a vacancy of O at the 180° domain wall on (010) in polar orthorhombic (Pca21) HfO2 (with the tetragonal pattern kept and the polar layers in register, charge +1, defect at (0.25, 0.25, 0.25) of the non-polar parent's cell, 4-fold O site, one defect per 53 Å² of wall, wall moving with oxygen staying in its cation tetrahedron) was studied in HSE06 on r2SCAN+rVV10 geometries (remark: not checked against measurements), where its E_b of the pristine domain wall (same wall area) equals 0.254 eV.
Within HSE06 on r2SCAN+rVV10 geometries, Ce in place of Hf at the 180° domain wall on (010) in polar orthorhombic (Pca21) Hf0.5Zr0.5O2 (with the tetragonal pattern kept and the polar layers in register, cations ordered in planes that alternate along c, charge 0, defect at (0, 0, 0) of the non-polar parent's cell, one defect per 53 Å² of wall, wall moving with oxygen staying in its cation tetrahedron) (remark: not checked against measurements) is found to have an E_b of the pristine domain wall (same wall area) of 0.145 eV.
Within r2SCAN+rVV10, Gd_Hf–V_O pair at the 180° (100) DW in polar o-phase Hf₀.₅Zr₀.₅O₂ (Pca2_1) (tetragonal pattern inverted, polar layers in registry, alternating cation planes along c, charge state +1, defect components at fractional (0, 0, 0) and (0.25, -0.25, 0.25) of the non-polar parent, O site with 3-fold coordination, 51 Å² of wall area per defect, wall motion with oxygen crossing the cation plane) (remark: not checked against measurements) is found to have an E_b of the pristine domain wall (same wall area) of 0.112 eV.
substitutional nitrogen at the O site in the 180° polarization domain wall lying on (010) in Pca2_1 HfO₂ (with the tetragonal pattern kept and the polar layers in register, at +1% biaxial strain across the polar axis, charge -1, defect at (0.25, 0.75, 0.25) of the non-polar parent's cell, 3-fold O site, one defect per 53 Å² of wall, wall moving with oxygen staying in its cation tetrahedron) was studied in r2SCAN+rVV10 (remark: not checked against measurements), where its E_b of the pristine domain wall (same wall area) equals 0.315 eV.
substitutional tantalum at the Hf site in the 180° polarization domain wall lying on (100) in Pca2_1 HfO₂ (tetragonal pattern reversed, polar layers in register, charge +1, defect at (0, 0, 0) in the non-polar parent cell, one defect per 51 Å² of wall, wall moving with O crossing the cation plane) was studied in HSE06 on r2SCAN+rVV10 geometries (remark: not checked against measurements), where its E_b of the pristine domain wall (same wall area) equals 0.097 eV.
Within LDA on r2SCAN+rVV10 geometries, Fe replacing Zn at the 180° (213̄0) DW in wurtzite-phase ZnO (IDB* with kinks 2.5 u.c. apart, migration step = shift of the existing kinks, q = +1, A_wall = 89 Å² per defect) (remark: not checked against measurements) is found to have an E_b of the pristine domain wall (same wall area) of 0.524 eV.
substitutional lutetium at the Hf site in the 180° polarization domain wall lying on (010) in Pca2_1 Hf₀.₅Zr₀.₅O₂ (X_2^- mode changes sign across the DW, polar layers unshifted (locally Pbca), [001] layered cation ordering, q = -1, site (0, 0, 0) in the nonpolar reference cell, 1 defect/53 Å² of DW, DW motion by O shifts across the cation plane) was studied in r2SCAN on r2SCAN+rVV10 geometries (remark: not checked against measurements), where its E_b of the pristine domain wall (same wall area) equals 0.774 eV.
Within r2SCAN on r2SCAN+rVV10 geometries, Al_Zr–V_O pair at the 180° (010) DW in polar o-phase ZrO₂ (Pca2_1) (Pbca-like wall with tetragonal mode reversed and polar layers in registry, q = +1, defect pair at (0, 0, 0) and (-0.25, -0.25, -0.25) in the nonpolar parent cell, 3-fold coordinated O site, one pair per 54 Å² of wall, wall motion with O passing through the cation plane) (remark: not checked against measurements) is found to have an E_b of the pristine domain wall (same wall area) of 0.688 eV.
the Fe_Ti–V_O defect dipole at a (100) 180° ferroelectric domain wall in tetragonal BaTiO₃ (lattice parameters a and b constrained to those of SrTiO₃, defect pair with q = +1 at (0.5, 0.5, 0.5) and (0, 0.5, 0.5) in nonpolar parent coordinates, areal pair density 1/(65 Å²), migrating wall held planar) was studied in r2SCAN+rVV10 (remark: not checked against measurements), where its E_b of the pristine domain wall (same wall area) equals 0.321 eV.